{"formula": "α-cristobalite SiO2(101) surface with 4.9 single silanol groups per nm²", "case": "loss peak (mostly the Si-O stretch of O bonded to Ge and Si; the lower in wavenumber of 2 such) in the infrared difference spectrum (after less before, reacting groups only, field normal to the surface, 20 cm-1 line width) of the step Ge-O-H* + HfCl4 → Ge-O-HfCl3* + HCl (earlier: GeCl4 binds at O-H and loses Cl as HCl, then H2O replaces the grafted group's Cl with OH, releasing HCl (three times)), 1.6 nm² cell", "xc": "r2SCAN+rVV10", "remark": "not checked against measurements; the product may have lower forms", "infrared intensity lost (per cell, as that of one line of the same height) [km/mol]": 74}